DFT results

Compound, System, Theory, Remark, "ICOHP(H-Si), mean for added H bonded to 1 Si [eV]", "Mean BO(H–Si) by ICOBI, added H bonded to 1 Si"
"initially bare 4H-SiC(11-20), after adsorbing 29.8 H per nm²", 1.07 nm² cell, r²SCAN+rVV10, "a rebuilt layer, which a real surface needn't reach; from a provisional projection", -6.16, 0.92